First-principles data

crystal & space group & system & method & remark & result \\
\hline
hexagonal Au5Sr & P6/mmm & - & RPBE + Boltzmann transport & the same calculation in r2SCAN missed its lab check & ρ_a(373 K), phonon-limited 29.3 μΩ cm; c-axis phonon-limited resistivity at 373 K 11.8 μΩ cm; orientationally averaged phonon-limited resistivity at 373 K 19.6 μΩ cm \\
hexagonal Rh3LuB2 & P6/mmm & - & r2SCAN+SOC + Boltzmann transport & the same calculation in r2SCAN missed its lab check; the mean free path is too short for Boltzmann transport to be reliable & ρ_a(373 K), phonon-limited 118 μΩ cm; c-axis phonon-limited resistivity at 373 K 20.6 μΩ cm; orientationally averaged phonon-limited resistivity at 373 K 45.8 μΩ cm \\
NiB & Cmcm & - & PBEsol + Boltzmann transport & the same calculation in r2SCAN missed its lab check & ρ_a(373 K), phonon-limited 16.7 μΩ cm; b-axis phonon-limited resistivity at 373 K 13.2 μΩ cm; c-axis phonon-limited resistivity at 373 K 11.1 μΩ cm; orientationally averaged phonon-limited resistivity at 373 K 13.3 μΩ cm \\
InTi2C MAX phase & - & - & r2SCAN + Boltzmann transport & this method missed its lab check & ρ_a(373 K), phonon-limited 11.6 μΩ cm; c-axis phonon-limited resistivity at 373 K 56.6 μΩ cm; orientationally averaged phonon-limited resistivity at 373 K 15.8 μΩ cm \\
trigonal Ga3Ni2 & P-3m1 & - & r2SCAN + Boltzmann transport & this method missed its lab check & ρ_a(373 K), phonon-limited 7.86 μΩ cm; c-axis phonon-limited resistivity at 373 K 11.5 μΩ cm; orientationally averaged phonon-limited resistivity at 373 K 8.79 μΩ cm \\
orthorhombic NiMgGe & Pnma & - & RPBE + Boltzmann transport & the same calculation in r2SCAN missed its lab check & ρ_a(373 K), phonon-limited 42.6 μΩ cm; b-axis phonon-limited resistivity at 373 K 18.1 μΩ cm; c-axis phonon-limited resistivity at 373 K 24.8 μΩ cm; orientationally averaged phonon-limited resistivity at 373 K 25.2 μΩ cm \\
alpha-MoSi2 & I4/mmm & - & RPBE + Boltzmann transport & the same calculation in r2SCAN missed its lab check & ρ_a(373 K), phonon-limited 27.2 μΩ cm; c-axis phonon-limited resistivity at 373 K 17.9 μΩ cm; orientationally averaged phonon-limited resistivity at 373 K 23.2 μΩ cm \\
D022 Al3Ti & I4/mmm & D022 structure & r2SCAN + Boltzmann transport & this method missed its lab check & ρ_a(373 K), phonon-limited 12.3 μΩ cm; c-axis phonon-limited resistivity at 373 K 13.4 μΩ cm; orientationally averaged phonon-limited resistivity at 373 K 12.6 μΩ cm \\
D019 Al3Y & P63/mmc & - & r2SCAN + Boltzmann transport & this method missed its lab check & ρ_a(373 K), phonon-limited 30.0 μΩ cm; c-axis phonon-limited resistivity at 373 K 12.2 μΩ cm; orientationally averaged phonon-limited resistivity at 373 K 20.2 μΩ cm \\
tetragonal CaAl4 & I4/mmm & - & RPBE + Boltzmann transport & the same calculation in r2SCAN missed its lab check & ρ_a(373 K), phonon-limited 24.9 μΩ cm; c-axis phonon-limited resistivity at 373 K 67.9 μΩ cm; orientationally averaged phonon-limited resistivity at 373 K 31.6 μΩ cm \\
gamma-AlTi & - & - & r2SCAN + Boltzmann transport & this method missed its lab check & ρ_a(373 K), phonon-limited 18.3 μΩ cm; c-axis phonon-limited resistivity at 373 K 33.3 μΩ cm; orientationally averaged phonon-limited resistivity at 373 K 21.5 μΩ cm \\
CuAu-type BiLi & - & - & r2SCAN + Boltzmann transport & this method missed its lab check & ρ_a(373 K), phonon-limited 12.2 μΩ cm; c-axis phonon-limited resistivity at 373 K 31.3 μΩ cm; orientationally averaged phonon-limited resistivity at 373 K 15.3 μΩ cm \\
tetragonal Al3Ru2 & I4/mmm & - & r2SCAN+SOC + Boltzmann transport & the same calculation in r2SCAN missed its lab check & ρ_a(373 K), phonon-limited 8.72 μΩ cm; c-axis phonon-limited resistivity at 373 K 30.0 μΩ cm; orientationally averaged phonon-limited resistivity at 373 K 11.4 μΩ cm \\
D022 VAl3 & - & D0_22 structure & PBEsol + Boltzmann transport & the same calculation in r2SCAN missed its lab check & ρ_a(373 K), phonon-limited 47.6 μΩ cm; c-axis phonon-limited resistivity at 373 K 30.0 μΩ cm; orientationally averaged phonon-limited resistivity at 373 K 39.8 μΩ cm \\
orthorhombic Pd2Ta & Immm & - & PBEsol + Boltzmann transport & the same calculation in r2SCAN missed its lab check & ρ_a(373 K), phonon-limited 14.0 μΩ cm; b-axis phonon-limited resistivity at 373 K 13.5 μΩ cm; c-axis phonon-limited resistivity at 373 K 34.3 μΩ cm; orientationally averaged phonon-limited resistivity at 373 K 17.2 μΩ cm \\
Hf2Si & I4/mcm & - & PBEsol + Boltzmann transport & the same calculation in r2SCAN missed its lab check & ρ_a(373 K), phonon-limited 41.6 μΩ cm; c-axis phonon-limited resistivity at 373 K 16.1 μΩ cm; orientationally averaged phonon-limited resistivity at 373 K 27.2 μΩ cm \\
hexagonal Ni2CaSi & P6_3/mmc & - & RPBE + Boltzmann transport & the same calculation in r2SCAN missed its lab check & ρ_a(373 K), phonon-limited 11.6 μΩ cm; c-axis phonon-limited resistivity at 373 K 65.4 μΩ cm; orientationally averaged phonon-limited resistivity at 373 K 16.0 μΩ cm \\
SnNb2C MAX phase & P6_3/mmc & - & RPBE + Boltzmann transport & the same calculation in r2SCAN missed its lab check & ρ_a(373 K), phonon-limited 18.0 μΩ cm; c-axis phonon-limited resistivity at 373 K 38.7 μΩ cm; orientationally averaged phonon-limited resistivity at 373 K 21.9 μΩ cm \\
δ-SnAu & P6_3/mmc & - & r2SCAN+SOC + Boltzmann transport & the same calculation in r2SCAN missed its lab check & ρ_a(373 K), phonon-limited 14.8 μΩ cm; c-axis phonon-limited resistivity at 373 K 20.5 μΩ cm; orientationally averaged phonon-limited resistivity at 373 K 16.3 μΩ cm \\
hexagonal RuHfP & - & - & PBEsol + Boltzmann transport & the same calculation in r2SCAN missed its lab check; the phonons aren't converged; the lattice has imaginary phonons at 295 K in one or more functionals; the mean free path is too short for Boltzmann transport to be reliable & ρ_a(373 K), phonon-limited 498 μΩ cm; c-axis phonon-limited resistivity at 373 K 96.2 μΩ cm; orientationally averaged phonon-limited resistivity at 373 K 208 μΩ cm \\
tetragonal Cu2As & P4/nmm & - & PBEsol + Boltzmann transport & the same calculation in r2SCAN missed its lab check & ρ_a(373 K), phonon-limited 15.1 μΩ cm; c-axis phonon-limited resistivity at 373 K 19.4 μΩ cm; orientationally averaged phonon-limited resistivity at 373 K 16.3 μΩ cm \\
Zr2Si & I4/mcm & - & RPBE + Boltzmann transport & the same calculation in r2SCAN missed its lab check & ρ_a(373 K), phonon-limited 43.2 μΩ cm; c-axis phonon-limited resistivity at 373 K 15.9 μΩ cm; orientationally averaged phonon-limited resistivity at 373 K 27.5 μΩ cm \\
beta-WB & - & - & RPBE + Boltzmann transport & the same calculation in r2SCAN missed its lab check & ρ_a(373 K), phonon-limited 24.0 μΩ cm; b-axis phonon-limited resistivity at 373 K 18.3 μΩ cm; c-axis phonon-limited resistivity at 373 K 17.0 μΩ cm; orientationally averaged phonon-limited resistivity at 373 K 19.3 μΩ cm \\
LuOs2 & P63/mmc & - & PBEsol + Boltzmann transport & the same calculation in r2SCAN missed its lab check; the mean free path is too short for Boltzmann transport to be reliable & ρ_a(373 K), phonon-limited 116 μΩ cm; c-axis phonon-limited resistivity at 373 K 48.0 μΩ cm; orientationally averaged phonon-limited resistivity at 373 K 78.7 μΩ cm \\
hexagonal Ni2SrGe & P6_3/mmc & - & PBEsol + Boltzmann transport & the same calculation in r2SCAN missed its lab check & ρ_a(373 K), phonon-limited 9.77 μΩ cm; c-axis phonon-limited resistivity at 373 K 128 μΩ cm; orientationally averaged phonon-limited resistivity at 373 K 14.1 μΩ cm \\
SrAg2Si2 & I4/mmm & - & r2SCAN + Boltzmann transport & this method missed its lab check & ρ_a(373 K), phonon-limited 15.5 μΩ cm; c-axis phonon-limited resistivity at 373 K 9.88 μΩ cm; orientationally averaged phonon-limited resistivity at 373 K 13.0 μΩ cm \\
Ni2B & I4/mcm & - & RPBE + Boltzmann transport & the same calculation in r2SCAN missed its lab check & ρ_a(373 K), phonon-limited 14.5 μΩ cm; c-axis phonon-limited resistivity at 373 K 9.65 μΩ cm; orientationally averaged phonon-limited resistivity at 373 K 12.4 μΩ cm \\